Computed values

Al2Ga3N2P3 [Cm], V_Ga^{×} defect (site 2 of 3), 30-site supercell, all Δμ = 0 relative to the elemental phases; PBEsol (remark: doubtful); ΔEf: 4.3 eV
Al3Ir2 [P-3m1], Al_Ir^{×} defect, 45-atom supercell, Al-rich conditions; PBEsol; ΔEf: -1.2 eV
Pd6Y2P3 [P31m], Y_Pd^{×} defect (3-fold site), 33-site supercell, all Δμ = 0 relative to the elemental phases; PBEsol; ΔEf: 0.3 eV
PdMg11Ca [P-1], He_i^{×} defect, 26-site supercell, all Δμ = 0 relative to the elemental phases; HSE06 (remark: doubtful: it includes the strain energy of another functional's geometry); ΔEf: 1.4 eV
LaYSbTe [R3m], neutral Y vacancy, 28-atom cell, from the pure elements; HSE06 (remark: doubtful: it includes the strain energy of another functional's geometry); ΔEf: 2.3 eV
La8AsP3Te4 [R-3m], P_i^{×} defect, 32-site supercell, all Δμ = 0 relative to the elemental phases; r2SCAN; ΔEf: 1.2 eV
cubic ZrFeF6, V_Fe^{×} defect, 32-site supercell, all Δμ = 0 relative to the elemental phases; r²SCAN+rVV10 (remark: doubtful: the run may have ended in a false, metastable or unconverged electronic or spin state); ΔEf: 1.8 eV
AlWN2 [P3m1], W_Al^{×} defect (site 1 of 2), 32-site supercell, all Δμ = 0 relative to the elemental phases; PBEsol; ΔEf: 2.5 eV
Ga2NiRh4Y [P4/mmm], Y_Ga^{×} defect (8-fold site), 32-site supercell, all Δμ = 0 relative to the elemental phases; r²SCAN+rVV10 (remark: doubtful: it includes the strain energy of another functional's geometry); ΔEf: 1.0 eV
γ-Al4Cu9, V_Cu^{×} defect (site 4 of 6), 52-atom supercell, Al-rich conditions; LDA (remark: doubtful); ΔEf: 0.6 eV
Al3AuNiPdHf3 [P3], Hf_Al^{×} defect, 27-site supercell, all Δμ = 0 relative to the elemental phases; PBEsol; ΔEf: 1.5 eV
InAu5Mn [P4/mmm], V_In^{×} defect, 28-site supercell, all Δμ = 0 relative to the elemental phases; SOGGA (remark: doubtful: it includes the strain energy of another functional's geometry); ΔEf: 2.0 eV